Task: estimate the DD-r2SCANH with spin-orbit coupling result for Ge2SiH (space group R-3m).
Answer: lowest direct band-to-band transition energy minus band gap in DD-r2SCANH 0.00 eV

Q: What does DD-r2SCANH with spin-orbit coupling give for Na2PbS2 (space group P-3m1)?
A: The lowest direct band-to-band transition energy minus band gap in DD-r2SCANH is 0.17 eV.

Task: estimate the DD-r2SCANH with spin-orbit coupling result for CsCuO (space group Cmcm).
Answer: lowest direct band-to-band transition energy minus band gap in DD-r2SCANH 0.03 eV

Task: estimate the DD-r2SCANH with spin-orbit coupling result for NaSnN (space group P63mc).
Answer: lowest direct band-to-band transition energy minus band gap in DD-r2SCANH 0.40 eV

Task: estimate the DD-r2SCANH with spin-orbit coupling result for Zn2PBr (space group Pna21).
Answer: lowest direct band-to-band transition energy minus band gap in DD-r2SCANH 0.00 eV

Task: estimate the DD-r2SCANH with spin-orbit coupling result for NaAu(IO3)4 (space group P1).
Answer: lowest direct band-to-band transition energy minus band gap in DD-r2SCANH 0.03 eV

Q: What does DD-r2SCANH with spin-orbit coupling give for KSrTaO4 (space group I4mm)?
A: The lowest direct band-to-band transition energy minus band gap in DD-r2SCANH is 0.23 eV.

Q: What does DD-r2SCANH with spin-orbit coupling give for double perovskite Ba2YSbO6?
A: The lowest direct band-to-band transition energy minus band gap in DD-r2SCANH is 0.00 eV.

Task: estimate the DD-r2SCANH with spin-orbit coupling result for PbS (lead monosulfide) (space group Cmcm).
Answer: lowest direct band-to-band transition energy minus band gap in DD-r2SCANH 0.00 eV

Task: estimate the DD-r2SCANH with spin-orbit coupling result for 3R-zinc thioindate.
Answer: lowest direct band-to-band transition energy minus band gap in DD-r2SCANH 0.00 eV

Q: What does DD-r2SCANH give for Li4H3F (space group P3m1)?
A: The lowest direct band-to-band transition energy minus band gap in DD-r2SCANH is 0.16 eV.

Task: estimate the DD-r2SCANH with spin-orbit coupling result for RbTlCr2O8 (space group C2/m).
Answer: lowest direct band-to-band transition energy minus band gap in DD-r2SCANH 0.22 eV

Task: estimate the DD-r2SCANH result for Li2CaSiO4 (space group Pmn21).
Answer: lowest direct band-to-band transition energy minus band gap in DD-r2SCANH 0.26 eV

Task: estimate the DD-r2SCANH with spin-orbit coupling result for Li5BiO5 (space group C2/m).
Answer: lowest direct band-to-band transition energy minus band gap in DD-r2SCANH 0.61 eV

Q: What does DD-r2SCANH with spin-orbit coupling give for Na4WO5 (space group P-1)?
A: The lowest direct band-to-band transition energy minus band gap in DD-r2SCANH is 0.02 eV.

Task: estimate the DD-r2SCANH with spin-orbit coupling result for CsIBr2 (cesium dibromoiodate(I)) (space group Pnma).
Answer: lowest direct band-to-band transition energy minus band gap in DD-r2SCANH 0.01 eV